Computed values

Calculations on the nearest metal to an H on metal at an O vacancy holding one H (charge +1) in amorphous In-Ga-Zn-O (In:Ga:Zn = 5:1:3) with HSE06 on r2SCAN geometries (remark: such values missed their lab check; a learned potential made the glass) yield a mean absolute ⁷¹Ga quadrupolar coupling constant C_Q over 5 sites where that atom is Ga of 17.3 MHz, a minimum absolute ⁷¹Ga quadrupolar coupling constant C_Q among 5 sites where that atom is Ga of 6.9 MHz, an upper end of the range of unsigned ⁷¹Ga quadrupole couplings C_Q at 5 such gallium sites of 23.0 MHz and a 1σ width of the distribution of ⁷¹Ga quadrupolar coupling magnitudes C_Q over 5 sites where that atom is gallium of 6.5 MHz.
Calculations on the nearest metal to an H on metal at an O vacancy holding one H (charge -1; with two electrons trapped on metals) in amorphous InGaZnO4 (cooled at 3 K/ps) with r²SCAN (remark: such values missed their lab check; a learned potential made the glass; most sites may ionize in a larger cell; some sites include a lasting rearrangement of the glass; most sites are probably less stable than at charge +1) yield a mean absolute ⁷¹Ga quadrupolar coupling constant C_Q over 7 sites where that atom is Ga of 22.8 MHz, a minimum absolute ⁷¹Ga quadrupolar coupling constant C_Q among 7 sites where that atom is Ga of 12.2 MHz, an upper end of the range of unsigned ⁷¹Ga quadrupole couplings C_Q at 7 such gallium sites of 31.0 MHz and a 1σ width of the distribution of ⁷¹Ga quadrupolar coupling magnitudes C_Q over 7 sites where that atom is gallium of 6.5 MHz.
Calculations on a metal with a share of the trapped electrons at an O vacancy holding one H (charge -1; with two electrons trapped on metals) in non-crystalline Ga₂O₃ with LAK on r2SCAN geometries (remark: such values missed their lab check; a learned potential made the glass; some sites aren't minima in HSE06; some sites include a lasting rearrangement of the glass) yield a mean magnitude of the ⁷¹Ga quadrupole coupling constant C_Q over the 4 sites bonded to 3 O and 1 H of 29.4 MHz and an average absolute C_Q of ⁷¹Ga, 8 sites with 4 O neighbours of 24.5 MHz.
With r²SCAN, we obtain for a metal with a share of the trapped electrons at an O vacancy holding one H (charge -1; with two electrons trapped on metals) in amorphous In-Ga-Zn-O (In:Ga:Zn = 1:4:1) (remark: such values missed their lab check; a learned potential made the glass; some sites may ionize in a larger cell; some sites include a lasting rearrangement of the glass; most sites are probably less stable than at charge +1) an upper end of the range of unsigned ⁷¹Ga quadrupole couplings C_Q at 31 such gallium sites of 44.1 MHz, a 1σ width of the distribution of ⁷¹Ga quadrupolar coupling magnitudes C_Q over 31 sites where that atom is gallium of 9.3 MHz, an average absolute C_Q of ⁷¹Ga, 23 sites with 3 O neighbours of 24.0 MHz and an average absolute C_Q of ⁷¹Ga, 4 sites with 4 O neighbours of 19.4 MHz.
Calculations on the nearest metal to an H on metal at an O vacancy holding one H (charge -1; with two electrons trapped on metals) in amorphous In-Ga-Zn oxide (In:Ga:Zn = 2:1:2) with LAK on r2SCAN geometries (remark: such values missed their lab check; a learned potential made the glass; most sites may ionize in a larger cell; some sites include a lasting rearrangement of the glass; most sites are probably less stable than at charge +1) yield a mean absolute ⁷¹Ga quadrupolar coupling constant C_Q over 7 sites where that atom is Ga of 19.7 MHz, a minimum absolute ⁷¹Ga quadrupolar coupling constant C_Q among 7 sites where that atom is Ga of 11.8 MHz, an upper end of the range of unsigned ⁷¹Ga quadrupole couplings C_Q at 7 such gallium sites of 26.0 MHz, a 1σ width of the distribution of ⁷¹Ga quadrupolar coupling magnitudes C_Q over 7 sites where that atom is gallium of 4.7 MHz, a mean magnitude of the ⁷¹Ga quadrupole coupling constant C_Q over the 4 sites bonded to 3 O and 1 H of 20.4 MHz and a mean magnitude of the ⁷¹Ga quadrupole coupling constant C_Q over the 3 sites bonded to 4 O and 1 H of 18.8 MHz.
Calculations on the nearest metal to an H on metal at an O vacancy holding one H (charge -1; with two electrons trapped on metals) in amorphous In-Ga-Zn-O (In:Ga:Zn = 1:3:2) with LAK on r2SCAN geometries (remark: such values missed their lab check; a learned potential made the glass; some sites may ionize in a larger cell; some sites include a lasting rearrangement of the glass; most sites are probably less stable than at charge +1) yield a mean absolute ⁷¹Ga quadrupolar coupling constant C_Q over 15 sites where that atom is Ga of 19.7 MHz, a minimum absolute ⁷¹Ga quadrupolar coupling constant C_Q among 15 sites where that atom is Ga of 8.7 MHz, an upper end of the range of unsigned ⁷¹Ga quadrupole couplings C_Q at 15 such gallium sites of 31.9 MHz, a 1σ width of the distribution of ⁷¹Ga quadrupolar coupling magnitudes C_Q over 15 sites where that atom is gallium of 7.5 MHz, a mean magnitude of the ⁷¹Ga quadrupole coupling constant C_Q over the 11 sites bonded to 3 O and 1 H of 21.4 MHz and a mean magnitude of the ⁷¹Ga quadrupole coupling constant C_Q over the 4 sites bonded to 4 O and 1 H of 15.1 MHz.
With LAK on r2SCAN geometries, we obtain for the nearest metal to an H on metal at an O vacancy holding one H (charge +1) in amorphous In-Ga oxide (In:Ga = 2:1) (remark: such values missed their lab check; a learned potential made the glass; some sites aren't minima in HSE06; some sites include a lasting rearrangement of the glass) a mean absolute ⁷¹Ga quadrupolar coupling constant C_Q over 14 sites where that atom is Ga of 15.7 MHz, a minimum absolute ⁷¹Ga quadrupolar coupling constant C_Q among 14 sites where that atom is Ga of 7.0 MHz, an upper end of the range of unsigned ⁷¹Ga quadrupole couplings C_Q at 14 such gallium sites of 24.6 MHz, a 1σ width of the distribution of ⁷¹Ga quadrupolar coupling magnitudes C_Q over 14 sites where that atom is gallium of 6.3 MHz, a mean magnitude of the ⁷¹Ga quadrupole coupling constant C_Q over the 7 sites bonded to 3 O and 1 H of 19.8 MHz and a mean magnitude of the ⁷¹Ga quadrupole coupling constant C_Q over the 6 sites bonded to 4 O and 1 H of 12.5 MHz.